Task: estimate the WC result for InAlPSb [P-4m2].
Answer: formation enthalpy -0.2 eV/atom

Q: What does rev-vdW-DF2 give for Au<sub>2</sub>NiIn [Pmmm]?
A: The formation enthalpy is -0.1 eV/atom.